When orthorhombic Cs2InCrI3Cl3 (Fmm2, no. 42) is calculated with hybrid DFT (HSE06), the average distance between each I atom and its closest neighbour is 2.784 Å. We ran r²SCAN+rVV10 on W2O3I4 (C2/m) and found that its average distance between each I atom and its closest neighbour is 2.758 Å. When triclinic Cs2CeI3Br3 (P1, no. 1) is calculated with DFT (r2SCAN), the average distance between each I atom and its closest neighbour is 3.035 Å. When orthorhombic K2PtI3Br (Amm2, no. 38) is calculated with DFT-PBEsol, the average distance between each I atom and its closest neighbour is 2.593 Å. We ran DFT-PBEsol on RbNbI2Cl4 (P-1) and found that its average distance between each I atom and its closest neighbour is 2.757 Å. We ran hybrid DFT (HSE06) on Tl2LiAgIBrCl2 (Pmm2) and found that its average distance between each I atom and its closest neighbour is 3.007 Å. We ran hybrid DFT (HSE06) on orthorhombic Cs2RuF2I2Br2 (Fmmm, no. 69) and found that its average distance between each I atom and its closest neighbour is 2.715 Å. We ran r²SCAN+rVV10 on monoclinic W2O3IBr3 (Cm, no. 8) and found that its average distance between each I atom and its closest neighbour is 2.794 Å and its average distance between each Br atom and its closest neighbour is 2.537 Å. When orthorhombic Cs4Pb2Cl4IBr3 (Amm2, no. 38) is calculated with hybrid DFT (HSE06), the average distance between each I atom and its closest neighbour is 3.240 Å. When orthorhombic Rb4ICl7 (Amm2, no. 38) is calculated with hybrid DFT (HSE06), the average distance between each I atom and its closest neighbour is 3.381 Å. When monoclinic Cs2Hg2Br2I3Cl (Pm, no. 6) is calculated with DFT (r2SCAN), the average distance between each I atom and its closest neighbour is 2.760 Å and the average distance between each Cl atom and its closest neighbour is 2.481 Å. We ran DFT (r2SCAN) on orthorhombic Cs2CuMnI3Cl3 (Fmm2, no. 42) and found that its average distance between each I atom and its closest neighbour is 2.636 Å.